Relaxed structures from a DFT study of Ga on Si's site next to Sc on Si's site in SiC (P63mc)

They can include metastable forms and reference structures, such as a clean host or a free molecule. Learned potentials proposed many of the starting structures, and made any amorphous part.

A periodic cell (C200GaScSi198), relaxed in HSE06:
400
Lattice="15.3638 0 0 -7.6819 13.3055 0 0 0 20.1123" pbc="T T T"
Si 0 0 0.001
Si 3.073 0 0.002
Si 6.145 0 0
Si 9.219 0.001 -0.002
Si 12.292 0.001 -0.001
Si -1.537 2.661 -0.001
Si 10.756 2.662 -0.001
Si -3.073 5.322 -0.001
Si 9.219 5.322 -0.002
Si -4.609 7.985 0.001
Si -6.144 10.644 0.002
Si -3.073 10.645 0.001
C 0.001 0 1.886
C 3.074 0.001 1.888
C 6.145 0 1.887
C 9.22 0.001 1.883
C 12.292 0 1.885
C -1.536 2.661 1.885
C 1.535 2.663 1.88
C 4.611 2.664 1.878
C 7.684 2.662 1.883
C 10.756 2.661 1.885
C -3.072 5.322 1.884
C 0 5.321 1.881
C 3.074 5.322 1.881
C 6.146 5.322 1.882
C 9.22 5.322 1.883
C -4.608 7.985 1.888
C -1.535 7.982 1.882
C 1.539 7.982 1.879
C 4.61 7.983 1.881
C 7.682 7.981 1.878
C -6.144 10.643 1.889
C -3.071 10.644 1.887
C 0.003 10.644 1.882
C 3.075 10.645 1.88
C 6.144 10.645 1.879
Si 0.001 1.774 2.513
Si 3.074 1.78 2.505
Si 6.146 1.777 2.507
Si 9.22 1.775 2.512
Si 12.292 1.774 2.513
Si -1.535 4.435 2.513
Si 1.537 4.436 2.509
Si 4.61 4.437 2.51
Si 7.683 4.436 2.511
Si 10.756 4.436 2.513
Si -3.072 7.096 2.513
Si 0.003 7.095 2.507
Si 3.075 7.096 2.509
Si 6.146 7.096 2.51
Si 9.218 7.097 2.511
Si -4.605 9.76 2.523
Si -1.534 9.756 2.51
Si 1.541 9.755 2.504
Si 4.611 9.756 2.508
Si 7.678 9.754 2.505
Si -6.145 12.418 2.518
Si -3.073 12.416 2.52
Si 0.002 12.419 2.508
Si 3.075 12.418 2.511
Si 6.147 12.418 2.513
C 0.002 1.774 4.405
C 3.075 1.79 4.386
C 6.146 1.782 4.397
C 9.22 1.775 4.404
C 12.293 1.774 4.406
C -1.535 4.435 4.405
C 1.538 4.438 4.399
C 4.611 4.439 4.401
C 7.683 4.437 4.402
C 10.756 4.435 4.405
C -3.071 7.095 4.403
C 0.008 7.092 4.395
C 3.076 7.095 4.4
C 6.144 7.094 4.401
C 9.216 7.095 4.4
C 7.67 9.748 4.386
C -4.603 9.76 4.421
C -1.526 9.752 4.399
C 1.547 9.752 4.393
C 4.609 9.754 4.398
C -6.143 12.418 4.408
C -3.071 12.415 4.417
C 0.004 12.419 4.4
C 3.075 12.418 4.403
C 6.147 12.417 4.405
Si 3.073 0.022 5.021
Si 6.146 0.01 5.008
Si 9.222 0 5.021
Si 12.294 -0.001 5.025
Si -1.534 2.661 5.026
Si 1.538 2.666 5.022
Si 4.609 2.668 5.022
Si 7.683 2.665 5.021
Si 10.757 2.662 5.025
Si -3.071 5.322 5.027
Si 0.003 5.321 5.022
Si 3.074 5.323 5.022
Si 6.146 5.323 5.024
Si 9.218 5.323 5.024
Si -1.526 7.975 5.015
Si 1.541 7.979 5.019
Si 4.61 7.982 5.022
Si 7.678 7.98 5.024
Si 10.751 7.981 5.022
Si -3.054 10.637 5.05
Si 0.015 10.637 5.002
Si 3.078 10.642 5.019
Si 6.144 10.64 5.022
Si 9.201 10.634 5.022
Si -7.678 13.304 5.029
C 6.152 0.024 6.891
C 9.223 0.001 6.911
C 12.292 0 6.913
C 3.074 0.122 6.872
C -1.536 2.661 6.913
C 1.529 2.682 6.908
C 4.62 2.682 6.911
C 7.685 2.668 6.908
C 10.756 2.661 6.912
C -3.072 5.32 6.914
C 0.005 5.319 6.908
C 3.075 5.324 6.91
C 6.146 5.322 6.911
C 9.217 5.32 6.91
C -1.51 7.955 6.894
C 1.544 7.979 6.908
C 4.608 7.98 6.91
C 7.67 7.963 6.911
C 10.745 7.975 6.9
C 0.049 10.633 6.886
C 3.081 10.64 6.906
C 6.125 10.64 6.908
C 9.114 10.581 6.872
C -7.68 13.304 6.916
C -2.97 10.59 6.954
Si 1.538 0.909 7.529
Si 4.604 0.909 7.524
Si 7.691 0.898 7.53
Si 10.76 0.89 7.539
Si 13.831 0.886 7.54
Si 9.221 3.55 7.538
Si 12.292 3.547 7.541
Si -0.001 3.553 7.538
Si 3.073 3.553 7.537
Si 6.149 3.556 7.538
Si -1.526 6.195 7.541
Si 1.539 6.206 7.538
Si 4.61 6.208 7.538
Si 7.678 6.203 7.539
Si 10.751 6.205 7.542
Si -3.053 8.801 7.525
Si 0.009 8.86 7.529
Si 3.077 8.867 7.537
Si 6.143 8.866 7.537
Si 9.2 8.861 7.531
Ga -4.644 11.55 7.474
Si 1.561 11.531 7.53
Si 4.607 11.529 7.536
Si 7.664 11.518 7.53
Si -1.459 11.554 7.463
C -1.227 11.7 9.326
C 1.51 0.922 9.429
C 4.606 0.886 9.434
C 7.707 0.914 9.426
C 10.759 0.89 9.432
C 13.822 0.889 9.433
C -0.003 3.547 9.433
C 6.145 3.55 9.434
C 9.218 3.543 9.432
C 12.29 3.544 9.433
C 3.073 3.551 9.433
C -1.518 6.178 9.433
C 1.539 6.205 9.432
C 4.608 6.207 9.433
C 7.677 6.203 9.434
C 10.735 6.177 9.434
C -3.075 8.674 9.37
C 0 8.864 9.428
C 3.074 8.865 9.433
C 6.141 8.865 9.434
C 9.213 8.863 9.435
C 1.577 11.537 9.425
C 4.605 11.533 9.431
C 7.634 11.534 9.43
C -4.912 11.695 9.456
Sc -3.076 10.712 9.83
Si 9.231 0.005 10.057
Si 12.291 0 10.056
Si 15.353 0.003 10.055
Si 3.038 0.08 10.106
Si 6.165 0.074 10.082
Si -1.538 2.662 10.055
Si 1.529 2.682 10.061
Si 4.607 2.673 10.06
Si 7.684 2.682 10.062
Si 10.756 2.662 10.056
Si 0.006 5.312 10.059
Si 3.074 5.323 10.056
Si 6.142 5.324 10.058
Si 9.209 5.312 10.059
Si 12.29 5.317 10.053
Si -1.536 7.948 10.054
Si 1.541 7.974 10.055
Si 4.609 7.977 10.056
Si 7.676 7.974 10.057
Si 10.747 7.95 10.053
Si 0.076 10.617 10.078
Si 3.092 10.633 10.062
Si 6.124 10.634 10.062
Si 9.128 10.617 10.101
C 9.218 0.001 11.94
C 12.29 -0.001 11.942
C 15.361 0.001 11.942
C -1.538 2.662 11.942
C 1.535 2.668 11.947
C 4.607 2.665 11.946
C 7.68 2.665 11.945
C 10.754 2.661 11.941
C 0.001 5.323 11.945
C 3.071 5.323 11.943
C 6.143 5.322 11.944
C 9.214 5.321 11.945
C 12.29 5.322 11.941
C -1.537 7.982 11.941
C 1.535 7.982 11.942
C 4.607 7.982 11.943
C 7.677 7.98 11.945
C 10.751 7.981 11.942
C 0.004 10.643 11.947
C 3.072 10.641 11.945
C 6.138 10.64 11.947
C 3.068 0.022 11.974
C 6.146 0.008 11.951
C 9.197 10.636 11.971
C -3.078 10.658 12.009
Si -0.002 1.776 12.572
Si 3.069 1.789 12.592
Si 6.144 1.783 12.582
Si 9.218 1.776 12.572
Si 12.29 1.775 12.571
Si -1.538 4.437 12.571
Si 1.534 4.44 12.577
Si 4.608 4.439 12.575
Si 7.681 4.439 12.576
Si 10.754 4.437 12.571
Si -3.076 7.098 12.569
Si -0.004 7.097 12.573
Si 3.071 7.096 12.573
Si 6.143 7.095 12.574
Si 9.218 7.097 12.573
Si 7.67 9.749 12.59
Si -4.601 9.762 12.573
Si -1.556 9.763 12.569
Si 1.538 9.753 12.58
Si 4.606 9.754 12.578
Si -6.152 12.42 12.58
Si -3.078 12.413 12.586
Si 0.002 12.42 12.574
Si 3.073 12.418 12.572
Si 6.143 12.417 12.573
C -0.001 1.775 14.464
C 3.071 1.783 14.476
C 6.145 1.778 14.469
C 9.217 1.774 14.463
C 12.29 1.774 14.462
C -1.538 4.436 14.463
C 1.535 4.438 14.467
C 4.608 4.437 14.465
C 7.681 4.436 14.466
C 10.754 4.436 14.462
C -3.074 7.098 14.463
C -0.001 7.096 14.464
C 3.071 7.097 14.464
C 6.143 7.096 14.465
C 9.215 7.096 14.465
C -4.619 9.754 14.472
C -1.531 9.754 14.468
C 1.537 9.757 14.466
C 4.606 9.757 14.467
C 7.674 9.754 14.475
C -6.147 12.419 14.47
C -3.074 12.432 14.478
C -0.002 12.419 14.464
C 3.071 12.419 14.463
C 6.144 12.418 14.464
Si -0.001 0.001 15.087
Si 3.071 0.005 15.092
Si 6.144 0.003 15.091
Si 9.217 0 15.085
Si 12.29 0.001 15.084
Si -1.538 2.662 15.084
Si 1.533 2.665 15.09
Si 4.608 2.665 15.092
Si 7.682 2.663 15.087
Si 10.754 2.662 15.084
Si -3.074 5.324 15.084
Si -0.002 5.324 15.085
Si 3.071 5.324 15.086
Si 6.144 5.323 15.087
Si 9.218 5.323 15.085
Si -1.537 7.985 15.085
Si 1.534 7.982 15.086
Si 4.607 7.983 15.086
Si 7.68 7.981 15.089
Si 10.752 7.984 15.087
Si -3.075 10.645 15.077
Si -0.002 10.643 15.087
Si 3.071 10.645 15.086
Si 6.142 10.645 15.09
Si 9.216 10.642 15.089
C -0.001 0.001 16.972
C 3.07 0.002 16.976
C 6.147 0.002 16.975
C 9.218 0.001 16.97
C 12.29 0.001 16.969
C -1.538 2.662 16.969
C 1.534 2.662 16.974
C 4.609 2.663 16.974
C 7.683 2.662 16.972
C 10.754 2.662 16.969
C -3.074 5.323 16.97
C -0.002 5.323 16.97
C 3.072 5.323 16.971
C 6.145 5.323 16.971
C 9.219 5.322 16.971
C -4.61 7.982 16.973
C -1.538 7.983 16.971
C 1.535 7.984 16.97
C 4.608 7.983 16.97
C 7.681 7.983 16.973
C -6.148 10.645 16.975
C -3.074 10.645 16.969
C 0 10.646 16.972
C 3.072 10.646 16.971
C 6.144 10.646 16.973
Si 1.535 0.888 17.603
Si 4.609 0.887 17.602
Si 7.682 0.888 17.601
Si 10.755 0.888 17.598
Si 13.827 0.888 17.599
Si -0.002 3.549 17.599
Si 3.071 3.549 17.6
Si 6.146 3.549 17.6
Si 9.219 3.549 17.599
Si 12.291 3.549 17.598
Si -1.538 6.21 17.599
Si 1.535 6.209 17.598
Si 4.609 6.21 17.599
Si 7.682 6.209 17.599
Si 10.755 6.21 17.6
Si -3.074 8.872 17.599
Si -0.002 8.871 17.598
Si 3.072 8.871 17.598
Si 6.145 8.871 17.599
Si 9.219 8.871 17.601
Si -4.609 11.531 17.6
Si -1.538 11.531 17.599
Si 1.536 11.532 17.599
Si 4.608 11.533 17.599
Si 7.682 11.532 17.602
C 1.536 0.887 19.493
C 4.609 0.887 19.492
C 7.682 0.887 19.492
C 10.755 0.888 19.49
C 13.828 0.888 19.491
C -0.002 3.549 19.489
C 3.072 3.549 19.489
C 6.147 3.549 19.489
C 9.22 3.548 19.49
C 12.291 3.548 19.49
C -1.537 6.209 19.489
C 1.536 6.209 19.488
C 4.609 6.209 19.489
C 7.683 6.208 19.489
C 10.755 6.21 19.492
C -3.073 8.871 19.491
C 0 8.871 19.489
C 3.073 8.871 19.488
C 6.145 8.871 19.489
C 9.219 8.871 19.492
C -4.609 11.532 19.492
C -1.537 11.532 19.491
C 1.537 11.533 19.489
C 4.609 11.533 19.489
C 7.683 11.532 19.492
Si 1.535 2.662 20.109
Si 4.61 2.663 20.108
Si 7.683 2.662 20.11
Si -0.001 5.322 20.109
Si 3.073 5.323 20.109
Si 6.146 5.322 20.11
Si -1.537 7.983 20.11
Si 1.537 7.983 20.107
Si 4.61 7.984 20.109
Si 7.682 7.982 20.108
Si 0 10.645 20.109
Si 3.074 10.645 20.108
Si 6.145 10.646 20.109

A periodic cell (C200GaScSi198, charge -1, net moment 1 μB), relaxed in HSE06:
400
Lattice="15.3638 0 0 -7.6819 13.3055 0 0 0 20.1123" pbc="T T T"
Si -0.001 0 0.002
Si 3.073 -0.001 0.002
Si 6.145 -0.001 0.001
Si 9.218 0 0
Si 12.291 0 0
Si -1.537 2.661 0
Si 7.683 2.661 -0.001
Si 10.755 2.661 0
Si -3.073 5.322 0
Si 9.219 5.321 -0.001
Si -4.609 7.984 0.001
Si -6.145 10.644 0.002
Si -3.073 10.645 0.002
Si 0 10.645 -0.002
C 0 0 1.886
C 3.074 0 1.887
C 6.144 -0.001 1.887
C 9.219 0 1.884
C 12.291 0 1.885
C -1.536 2.661 1.885
C 1.534 2.663 1.879
C 4.611 2.664 1.877
C 7.683 2.661 1.883
C 10.755 2.661 1.885
C -3.073 5.321 1.884
C 0 5.321 1.881
C 3.073 5.322 1.881
C 6.146 5.322 1.882
C 9.219 5.321 1.883
C -4.609 7.984 1.887
C -1.536 7.982 1.881
C 1.538 7.982 1.878
C 4.609 7.983 1.881
C 7.68 7.98 1.877
C -6.145 10.643 1.887
C -3.072 10.644 1.886
C 0.002 10.644 1.881
C 3.074 10.645 1.881
C 6.143 10.645 1.879
Si 0.001 1.774 2.515
Si 3.073 1.78 2.506
Si 6.145 1.775 2.511
Si 9.218 1.774 2.515
Si 12.291 1.774 2.515
Si -1.536 4.435 2.514
Si 1.537 4.436 2.51
Si 4.61 4.436 2.511
Si 7.682 4.435 2.513
Si 10.755 4.435 2.515
Si -3.072 7.096 2.514
Si 0.002 7.095 2.508
Si 3.073 7.096 2.51
Si 6.145 7.095 2.511
Si 9.217 7.096 2.511
Si -4.606 9.759 2.524
Si -1.534 9.756 2.513
Si 1.539 9.756 2.508
Si 4.609 9.757 2.51
Si 7.677 9.754 2.506
Si -6.145 12.418 2.519
Si -3.073 12.415 2.524
Si 0 12.418 2.514
Si 3.073 12.418 2.514
Si 6.146 12.418 2.515
C 0.001 1.774 4.405
C 3.074 1.79 4.384
C 6.146 1.779 4.398
C 9.219 1.774 4.405
C 12.292 1.774 4.406
C -1.535 4.435 4.405
C 1.538 4.438 4.399
C 4.61 4.438 4.401
C 7.682 4.435 4.402
C 10.755 4.435 4.405
C -3.072 7.094 4.402
C 0.008 7.091 4.394
C 3.075 7.095 4.4
C 6.143 7.093 4.401
C 9.214 7.094 4.398
C 7.668 9.748 4.384
C -4.605 9.759 4.416
C -1.527 9.752 4.397
C 1.544 9.753 4.394
C 4.607 9.755 4.399
C -6.144 12.418 4.407
C -3.072 12.414 4.416
C 0.002 12.418 4.402
C 3.074 12.418 4.405
C 6.146 12.417 4.405
Si 3.074 0.021 5.023
Si 6.145 0.005 5.023
Si -1.534 2.661 5.028
Si 1.539 2.666 5.023
Si 4.609 2.666 5.024
Si 7.681 2.662 5.026
Si 10.755 2.661 5.028
Si -3.072 5.323 5.029
Si 0.003 5.322 5.024
Si 3.074 5.323 5.024
Si 6.145 5.322 5.025
Si 9.217 5.322 5.026
Si -1.526 7.977 5.018
Si 1.54 7.981 5.022
Si 4.609 7.982 5.024
Si 7.678 7.98 5.024
Si 10.75 7.981 5.023
Si 0.011 10.639 5.018
Si 3.075 10.642 5.024
Si 6.143 10.64 5.023
Si 9.2 10.633 5.023
Si -7.678 13.303 5.031
Si 1.536 13.304 5.029
Si 4.61 13.304 5.028
Si -3.056 10.635 5.058
C 0.002 -0.001 6.917
C 6.149 0.015 6.897
C 9.22 0 6.915
C 12.291 0 6.914
C 3.073 0.123 6.868
C -1.536 2.661 6.914
C 1.529 2.682 6.908
C 4.62 2.681 6.911
C 7.684 2.665 6.91
C 10.755 2.661 6.913
C -3.072 5.32 6.915
C 0.005 5.319 6.908
C 3.075 5.325 6.91
C 6.146 5.322 6.911
C 9.216 5.318 6.91
C -1.509 7.954 6.891
C 1.543 7.979 6.908
C 4.608 7.98 6.91
C 7.67 7.964 6.911
C 10.743 7.973 6.897
C -2.971 10.586 6.939
C 0.039 10.636 6.891
C 3.078 10.642 6.908
C 6.123 10.64 6.908
C 9.112 10.582 6.868
Si 1.541 0.908 7.53
Si 4.607 0.903 7.529
Si 7.682 0.892 7.543
Si 10.755 0.887 7.542
Si 13.83 0.885 7.541
Si 9.218 3.548 7.541
Si 12.291 3.547 7.542
Si 0 3.554 7.539
Si 3.074 3.552 7.538
Si 6.149 3.554 7.54
Si -1.526 6.199 7.542
Si 1.538 6.208 7.539
Si 4.61 6.209 7.539
Si 7.678 6.203 7.54
Si 10.75 6.206 7.543
Si -3.053 8.807 7.524
Si 0.005 8.867 7.533
Si 3.075 8.869 7.539
Si 6.143 8.867 7.538
Si 9.203 8.864 7.529
Ga -4.636 11.547 7.474
Si -1.472 11.545 7.524
Si 1.55 11.527 7.542
Si 4.605 11.528 7.539
Si 7.666 11.517 7.53
C 1.51 0.927 9.43
C 4.612 0.889 9.434
C 7.702 0.923 9.435
C 10.758 0.889 9.434
C 13.822 0.89 9.434
C -0.001 3.548 9.433
C 9.22 3.547 9.433
C 12.291 3.544 9.434
C 3.075 3.552 9.434
C 6.148 3.553 9.435
C -1.514 6.173 9.434
C 1.541 6.207 9.433
C 4.61 6.209 9.433
C 7.679 6.205 9.435
C 10.733 6.173 9.435
C -3.068 8.649 9.359
C 0.003 8.869 9.428
C 3.077 8.868 9.433
C 6.143 8.866 9.434
C 9.218 8.866 9.434
C 1.579 11.53 9.434
C 4.609 11.532 9.433
C 7.634 11.534 9.43
C -1.343 11.637 9.359
C -4.929 11.716 9.442
Sc -3.132 10.678 9.881
Si 6.179 0.018 10.047
Si 10.755 7.945 10.047
Si -1.531 7.95 10.045
Si 0.031 10.656 10.045
Si 9.223 0.001 10.051
Si 12.29 0 10.054
Si 15.356 0.005 10.052
Si 3.046 0.086 10.098
Si -1.537 2.662 10.054
Si 1.531 2.683 10.059
Si 4.613 2.665 10.055
Si 7.689 2.673 10.057
Si 10.755 2.661 10.053
Si -3.072 5.318 10.051
Si 0.008 5.312 10.057
Si 3.075 5.324 10.054
Si 6.144 5.323 10.056
Si 9.211 5.309 10.057
Si 1.536 7.984 10.051
Si 4.608 7.98 10.054
Si 7.68 7.977 10.055
Si 3.085 10.642 10.057
Si 6.124 10.638 10.059
Si 9.13 10.624 10.098
C -0.002 0.001 11.941
C 6.146 0.005 11.942
C 9.218 0.001 11.941
C 12.29 0 11.942
C -1.537 2.662 11.942
C 1.536 2.669 11.947
C 4.609 2.665 11.945
C 7.681 2.665 11.945
C 10.754 2.661 11.941
C -3.074 5.322 11.941
C 0.002 5.323 11.945
C 3.073 5.324 11.943
C 6.144 5.323 11.944
C 9.214 5.32 11.945
C -1.537 7.982 11.939
C 1.535 7.984 11.941
C 4.608 7.982 11.943
C 7.678 7.981 11.945
C 10.751 7.98 11.942
C 0.001 10.645 11.939
C 3.073 10.642 11.945
C 6.138 10.641 11.947
C 3.07 0.022 11.972
C 9.197 10.636 11.972
C -3.086 10.652 12.053
Si 0 1.776 12.57
Si 3.072 1.788 12.588
Si 6.146 1.773 12.571
Si 9.217 1.774 12.568
Si 12.29 1.774 12.568
Si -1.537 4.437 12.568
Si 1.535 4.44 12.575
Si 4.609 4.437 12.572
Si 7.681 4.436 12.574
Si 10.754 4.436 12.568
Si -3.073 7.1 12.566
Si -0.005 7.1 12.568
Si 3.07 7.098 12.569
Si 6.143 7.095 12.572
Si 9.219 7.096 12.571
Si -4.604 9.759 12.585
Si -1.552 9.766 12.569
Si 1.531 9.759 12.568
Si 4.604 9.756 12.575
Si 7.67 9.751 12.588
Si -6.148 12.42 12.577
Si -3.072 12.413 12.585
Si -0.004 12.417 12.566
Si 3.07 12.418 12.568
Si 6.144 12.417 12.57
C -0.001 1.775 14.464
C 3.071 1.783 14.476
C 6.145 1.778 14.465
C 9.217 1.774 14.462
C 12.29 1.774 14.461
C -1.538 4.436 14.462
C 1.535 4.438 14.466
C 4.608 4.437 14.465
C 7.68 4.436 14.466
C 10.754 4.435 14.462
C -3.074 7.098 14.463
C 0 7.096 14.463
C 3.071 7.097 14.463
C 6.143 7.096 14.465
C 9.215 7.095 14.465
C -4.624 9.75 14.482
C -1.528 9.752 14.473
C 1.536 9.758 14.463
C 4.606 9.757 14.466
C 7.673 9.754 14.476
C -6.147 12.419 14.47
C -3.074 12.435 14.482
C -0.002 12.419 14.463
C 3.071 12.419 14.462
C 6.144 12.418 14.464
Si -0.001 0 15.086
Si 3.073 0.005 15.091
Si 6.144 0.004 15.089
Si 9.215 0 15.082
Si 12.289 0 15.082
Si -1.538 2.662 15.082
Si 1.534 2.665 15.088
Si 4.61 2.664 15.088
Si 7.681 2.662 15.084
Si 10.754 2.662 15.082
Si -3.074 5.325 15.082
Si -0.002 5.325 15.083
Si 3.072 5.324 15.084
Si 6.144 5.323 15.084
Si 9.217 5.322 15.084
Si -1.536 7.985 15.085
Si 1.534 7.985 15.082
Si 4.607 7.983 15.084
Si 7.68 7.981 15.088
Si 10.751 7.982 15.089
Si -3.074 10.645 15.073
Si -0.002 10.643 15.085
Si 3.07 10.645 15.083
Si 6.141 10.644 15.088
Si 9.214 10.642 15.091
C -0.002 0.001 16.972
C 3.069 0.002 16.977
C 6.147 0.002 16.975
C 9.218 0.001 16.97
C 12.29 0.001 16.969
C -1.538 2.661 16.969
C 1.534 2.662 16.973
C 4.609 2.662 16.973
C 7.682 2.661 16.971
C 10.754 2.661 16.969
C -3.074 5.322 16.97
C -0.002 5.323 16.969
C 3.072 5.323 16.97
C 6.145 5.322 16.97
C 9.218 5.322 16.971
C -1.538 7.982 16.972
C 1.535 7.984 16.969
C 4.608 7.983 16.97
C 7.681 7.982 16.973
C 10.753 7.981 16.975
C -3.074 10.645 16.969
C 0 10.646 16.972
C 3.071 10.646 16.969
C 6.143 10.646 16.973
C 9.215 10.646 16.977
Si 1.535 0.888 17.602
Si 4.609 0.887 17.601
Si 7.682 0.887 17.601
Si 10.754 0.888 17.598
Si 13.826 0.888 17.599
Si -0.002 3.549 17.598
Si 3.072 3.549 17.598
Si 6.146 3.548 17.599
Si 9.218 3.548 17.598
Si 12.29 3.549 17.598
Si -1.538 6.21 17.599
Si 1.535 6.21 17.597
Si 4.609 6.209 17.598
Si 7.682 6.208 17.599
Si 10.754 6.209 17.601
Si -3.074 8.872 17.598
Si -0.002 8.871 17.597
Si 3.071 8.871 17.597
Si 6.144 8.871 17.598
Si 9.218 8.871 17.601
Si -4.609 11.531 17.6
Si -1.539 11.531 17.598
Si 1.535 11.533 17.599
Si 4.607 11.533 17.598
Si 7.68 11.533 17.602
C 1.535 0.887 19.493
C 4.609 0.887 19.492
C 7.682 0.887 19.492
C 10.755 0.888 19.49
C 13.827 0.887 19.49
C -0.002 3.548 19.488
C 3.072 3.548 19.489
C 6.147 3.548 19.489
C 9.219 3.548 19.489
C 12.29 3.548 19.49
C -1.537 6.208 19.489
C 1.536 6.209 19.488
C 4.609 6.209 19.489
C 7.682 6.208 19.489
C 10.755 6.209 19.492
C -3.073 8.871 19.491
C 0 8.87 19.489
C 3.073 8.871 19.488
C 6.145 8.871 19.489
C 9.218 8.87 19.492
C -4.609 11.531 19.492
C -1.537 11.531 19.491
C 1.536 11.533 19.489
C 4.608 11.533 19.488
C 7.681 11.532 19.493
Si 1.534 2.662 20.11
Si 4.61 2.662 20.109
Si -0.001 5.322 20.109
Si 3.072 5.322 20.109
Si 6.146 5.322 20.11
Si -1.537 7.983 20.11
Si 1.536 7.983 20.108
Si 4.609 7.984 20.109
Si 7.681 7.982 20.109
Si 3.072 10.645 20.109
Si 6.144 10.646 20.11
